Computed values

AM05 predicts that SrFeRuO<sub>6</sub> (P312, trigonal) (remark: doubtful: it includes the strain energy of another functional's geometry) has a mixing energy relative to SrRu<sub>2</sub>O<sub>6</sub> and SrFe<sub>2</sub>O<sub>6</sub> in the P-31m structure of 26.11 meV/atom.